Calculated properties

Hg2GeO4 (Fddd) by r2SCAN -> effective hole mass mh* along the direction of largest mass 6.61 m_0, VB1–VB2 splitting at the VBM 0.31 eV, minimum energy separation to the next conduction band for states near the CBM 2.68 eV, smallest energy separation to the next band among states near the valence band maximum 0.00 eV
SnLa2S5 (Pbam) by r2SCAN -> effective hole mass mh* along the direction of largest mass 1.90 m_0, VB1–VB2 splitting at the VBM 0.29 eV, minimum energy separation to the next conduction band for states near the CBM 0.83 eV, smallest energy separation to the next band among states near the valence band maximum 0.11 eV, highest conduction- or valence-band effective mass m* in any direction 1.90 m_0
MnLiAs (P4/nmm) by r²SCAN+rVV10 -> effective hole mass mh* along the direction of largest mass 3.01 m_0, VB1–VB2 splitting at the VBM 0.00 eV, minimum energy separation to the next conduction band for states near the CBM 0.00 eV, smallest energy separation to the next band among states near the valence band maximum 0.00 eV
Ca2HfO4 (Pbam) by r2SCAN -> effective hole mass mh* along the direction of largest mass 5.17 m_0, VB1–VB2 splitting at the VBM 0.22 eV, minimum energy separation to the next conduction band for states near the CBM 0.32 eV, smallest energy separation to the next band among states near the valence band maximum 0.02 eV, energy separation between the CBM and the opposite-spin conduction band edge 0.00 eV, splitting between the spin-up and spin-down valence band maxima 0.00 eV
Ga3BO6 (Pna21) by r2SCAN -> effective hole mass mh* along the direction of largest mass 14.5 m_0, VB1–VB2 splitting at the VBM 0.06 eV, minimum energy separation to the next conduction band for states near the CBM 1.91 eV, smallest energy separation to the next band among states near the valence band maximum 0.00 eV, energy separation between the CBM and the opposite-spin conduction band edge 0.00 eV, splitting between the spin-up and spin-down valence band maxima 0.00 eV
zircon-type VBiO4 by r2SCAN -> effective hole mass mh* along the direction of largest mass 1.90 m_0, VB1–VB2 splitting at the VBM 0.89 eV, minimum energy separation to the next conduction band for states near the CBM 0.34 eV, smallest energy separation to the next band among states near the valence band maximum 0.68 eV
K2AgIn3Se6 (C2/c) by r²SCAN+rVV10 -> effective hole mass mh* along the direction of largest mass 12.36 m_0, VB1–VB2 splitting at the VBM 0.00 eV, minimum energy separation to the next conduction band for states near the CBM 0.47 eV, smallest energy separation to the next band among states near the valence band maximum 0.00 eV, energy separation between the CBM and the opposite-spin conduction band edge 0.00 eV, splitting between the spin-up and spin-down valence band maxima 0.00 eV
defect chalcopyrite In2CdTe4 by r2SCAN -> effective hole mass mh* along the direction of largest mass 0.59 m_0, VB1–VB2 splitting at the VBM 0.00 eV, minimum energy separation to the next conduction band for states near the CBM 0.51 eV, smallest energy separation to the next band among states near the valence band maximum 0.00 eV